Calculated properties

tantalum niobium carbide (TaNbC) (Pmc2₁); LAK (remark: doubtful: it includes the strain energy of another functional's geometry); ΔE_mix vs. Pnma Nb₂C and Pnma Ta₂C: 0.308 meV/atom